First-principles data

PbF2 in Fm-3m
functional: GGA-PBE
formation energy: -2.4 eV/atom
expt.: formation enthalpy -676.13 kJ/mol (beta)

Nb4NiSi in #124
functional: BLYP
formation energy: -0.3 eV/atom